DFT results

InGaZnO4 (amorphous, quench rate = 270 K/ps), Zn atom (bonded to 4 O; 3.82 Å from the defect) at an O vacancy holding one H (charge -1; as H on metal; the missing O was bonded to 2 In and 1 Ga; nearest metals Ga at 1.6 Å, In at 2.1 Å, In at 2.7 Å, Ga at 3.5 Å and Ga at 3.6 Å) | r2SCAN (remark: such values missed their lab check; a learned potential made the glass; it may ionize in a larger cell; metals trap two of the electrons, and in HSE06 such forms are almost never as stable as charge +1) | C_Q(⁶⁷Zn) 12.9 MHz | EFG asymmetry parameter η 0.51